Computed values

[r2SCAN+D3(BJ)] Zr3S2Se4 (P-3m1), neutral Se-on-Zr antisite (next to 6 Se), 36-atom cell: mean outward shift of the defect site's first shell of neighbours = -0.044 Å, largest shift of a host atom = 0.044 Å
[PBE] ZrTi3O8 (Pm, No. 6), neutral vacancy on the O sublattice (site 7 of 8), simulation box of 24 atoms: mean outward shift of the defect site's first shell of neighbours = -0.035 Å, largest shift of a host atom = 0.164 Å
[r²SCAN] In2AlAs3 (P3m1, No. 156), neutral vacancy on the Al sublattice, simulation box of 24 atoms: mean outward shift of the defect site's first shell of neighbours = -0.108 Å, largest shift of a host atom = 0.426 Å
[PBEsol] Cd6S5Se (P3m1, No. 156), neutral vacancy on the Cd sublattice (site 6 of 6), simulation box of 36 atoms: mean outward shift of the defect site's first shell of neighbours = -0.276 Å, largest shift of a host atom = 0.292 Å
[PBEsol] Na2MgZnAs2 (P-4m2, No. 115), neutral Na antisite on the Mg site, -2% biaxial strain in the (001) plane, 24-atom supercell: mean outward shift of the defect site's first shell of neighbours = 0.028 Å, largest shift of a host atom = 0.077 Å
[PBEsol] NbW2CN2 (C2, No. 5), neutral vacancy on the W sublattice, simulation box of 24 atoms: mean outward shift of the defect site's first shell of neighbours = 0.111 Å, largest shift of a host atom = 0.138 Å